DFT results

Calculations on LiAg<sub>3</sub>Cl<sub>2</sub>Br<sub>2</sub> (P4mm, tetragonal) (ε_[100] = -2%, uniaxial) with GFN1-xTB (tight binding) yield a calculated minimum direct energy gap of 2.679 eV.

Calculations on CsRb2MnF5 (P4/mbm) with r2SCAN yield a magnetic moment of 0.56 μ_B/atom.

With PBE, we obtain for monoclinic InGaO<sub>3</sub> (C2/m, monoclinic) (+1.5% equibiaxial strain in (001)) a calculated band gap of 1.43 eV. Experimentally, unstrained InGaO3 (β-Ga2O3 type, C2/m) has a band gap of 3.3 eV (approximate).

Calculations on CuSbTe<sub>2</sub> (copper antimony ditelluride) (R-3m, rhombohedral) with PBE+D3(BJ) yield an average DOS within approximately ±0.2 eV of the Fermi level of 0.335 states/eV per atom and an average v<sub>F</sub> of 8.487 10⁵ m/s.

Calculations on YIn5N6 (P-3m1) with PET-OMat-S+D3(BJ) (machine-learned potential) (remark: without LO-TO splitting) yield a highest Γ-point phonon frequency of 564 cm^-1.

With revTPSS, we obtain for BaPbSn<sub>2</sub>O<sub>6</sub> (I4mm, tetragonal) (constrained to the BaPbTi<sub>2</sub>O<sub>6</sub> lattice) an effective mass of electrons of 0.27 m₀.

With PET-OMat-S (machine-learned potential), we obtain for RuCo (Cm, monoclinic) (ε_[001] = -4.5%, uniaxial) an atomic volume of 12.0 A^3/atom.

Calculations on Mg<sub>4</sub>ZrSnO<sub>8</sub> (P2/m, monoclinic) with MACE-MPA-0+D3(BJ) (machine-learned potential) yield a bulk modulus of 142 GPa.